{"formula": "Sc4InN5(100) surface", "sg": "I4/m, no. 87", "case": "10.8 Å film", "xc": "PET-OMAD-S (machine-learned potential)", "surface energy [J/m²]": 1.68}
{"formula": "PtNiAl2(100) surface", "sg": "P21, no. 4", "case": "14.2 Å film", "xc": "DFT (PBEsol)", "surface energy [J/m²]": 1.80}
{"formula": "K3AuGe4(100) surface", "sg": "Pmmn, no. 59", "case": "16.4 Å film", "xc": "DFT (PBEsol)", "surface energy [J/m²]": 0.35}
{"formula": "AuPS4(100) surface", "sg": "I-4, no. 82", "case": "13.1 Å film", "xc": "DFT (PBE)", "surface energy [J/m²]": -0.27}
{"formula": "fluorite CdF2", "sg": "Fm-3m", "case": "(111) surface, 19.0 Å film", "xc": "DFT (PBE)", "surface energy [J/m²]": 0.32}
{"formula": "TiMo3CN(100) surface", "sg": "Imm2, no. 44", "case": "6.4 Å film", "xc": "PET-OMAD-S (machine-learned potential)", "surface energy [J/m²]": 2.19}
{"formula": "MgZnO2", "sg": "Pmc21", "case": "(010) surface, 16.8 Å film", "xc": "DFT (PBEsol)", "surface energy [J/m²]": 1.32}
{"formula": "alpha-cristobalite silica(100) surface", "case": "5.1 Å film", "xc": "DFT-LDA", "remark": "doubtful: it includes the strain energy of another functional's geometry", "surface energy [J/m²]": 0.77, "experiment": "SiO2 (phase not stated): mean surface energy = 0.307 J/m² (silica)"}
{"formula": "MgZn2Te3", "sg": "Imm2", "case": "(100) surface, 4.4 Å film", "xc": "PET-OMAD-S (machine-learned potential)", "surface energy [J/m²]": 0.28}
{"formula": "PtNiSi2(010) surface", "sg": "Pmc21, no. 26", "case": "5.8 Å film", "xc": "DFT (PBE)", "remark": "doubtful: it includes the strain energy of another functional's geometry", "surface energy [J/m²]": 1.93}
{"formula": "In2NAs(11-20) surface", "sg": "P3m1, no. 156", "case": "5.8 Å film", "xc": "PET-OMat-S (machine-learned potential)", "surface energy [J/m²]": 0.37}
{"formula": "corundum-type indium oxide(10-11) surface", "sg": "R-3c, no. 167", "case": "9.2 Å film", "xc": "DFT (PBE)", "surface energy [J/m²]": 1.32}
{"formula": "AlBN2(11-20) surface", "sg": "P3m1, no. 156", "case": "5.7 Å film", "xc": "r2SCAN+rVV10", "remark": "doubtful: it includes the strain energy of another functional's geometry", "surface energy [J/m²]": 1.01}
{"formula": "CsCl-type CoFe(110) surface", "case": "9.9 Å film", "xc": "r2SCAN meta-GGA", "remark": "doubtful: it includes the strain energy of another functional's geometry", "surface energy [J/m²]": 2.67}
{"formula": "InGaBi2", "sg": "P3m1", "case": "(11-20) surface, 7.0 Å film", "xc": "PBE+D3", "remark": "doubtful: it includes the strain energy of another functional's geometry", "surface energy [J/m²]": 0.37}
{"formula": "GeSc2SeTe3(010) surface", "sg": "Imm2, no. 44", "case": "5.7 Å film", "xc": "DFT-LDA", "surface energy [J/m²]": 0.37}
{"formula": "NbMoAs2", "sg": "Imm2", "case": "(100) surface, 6.7 Å film", "xc": "PET-OMat-S (machine-learned potential)", "surface energy [J/m²]": 1.66}
{"formula": "PtCoGeSi(110) surface", "sg": "P4mm, no. 99", "case": "4.6 Å film", "xc": "DFT (PBEsol)", "surface energy [J/m²]": 1.07}
{"formula": "MoAlSi(0001) surface", "sg": "P3212, no. 153", "case": "4.4 Å film", "xc": "DFT-LDA", "remark": "doubtful: it includes the strain energy of another functional's geometry", "surface energy [J/m²]": 2.27}
{"formula": "RuIn3(001) surface", "sg": "P42/mnm, no. 136", "case": "7.2 Å film", "xc": "r2SCAN meta-GGA", "surface energy [J/m²]": 1.41}
{"formula": "ScInN2(110) surface", "sg": "P4/mmm, no. 123", "case": "6.8 Å film", "xc": "PET-OMAD-S (machine-learned potential)", "surface energy [J/m²]": 1.06}
{"formula": "t-hafnium oxide(100) surface", "case": "8.9 Å film", "xc": "vdW-DF-cx", "surface energy [J/m²]": 1.90}
{"formula": "B2 potassium chloride(110) surface", "case": "7.9 Å film", "xc": "PET-OMAD-S (machine-learned potential)", "surface energy [J/m²]": 0.21, "experiment": "KCl (Fm-3m): mean surface energy = 0.11 J/m² (298 K)"}
{"formula": "Ta3N5", "sg": "Cmcm", "case": "(001) surface, 15.4 Å film", "xc": "MACE-MPA-0 (machine-learned potential)", "surface energy [J/m²]": 1.73}